{"compound": "a Ga dangling bond (backed by two As and one O) with added S near the interface of Al2O3 on cation-terminated In0.5Ga0.5As(001)", "system": "0.4 Å into the In0.5Ga0.5As from interface 1, the upper cation-terminated (001) face of In0.5Ga0.5As against Al2O3", "method": "r²SCAN", "remark": "one site in one model; one charge is only metastable; a lower structure may be missing; the passivant also bonds to other atoms; the same calculation in HSE06 missed its lab check", "(+1/0) charge transition level above the VBM of In0.5Ga0.5As [eV]": 0.52, "(0/-1) charge transition level above the VBM of In0.5Ga0.5As [eV]": -0.32}